Simulation summary

Formula  System  Functional  Remark  E$_B$(Co 2p3/2) (E$_F$ = 0, calibrated to one experimental line) [eV]
Co(0001) (clean surface)  surface Co atom (bonded to 9 Co, and to Ru of the adsorbate; 0.1 Å above the adsorbate-free surface's top heavy atom; one of 2 alike) beside intact adsorbed (benzene)(1,3-cyclohexadiene)ruthenium, coverage 1.19 × 10¹⁴ cm⁻²  r2SCAN ΔSCF on r2SCAN+rVV10 geometries  its lab check passed, but had no case like this; partly dissociated, with a bond stretched by over 18%; its calibration, in a metal, may not carry over; about the mean of a spin-split line  778.34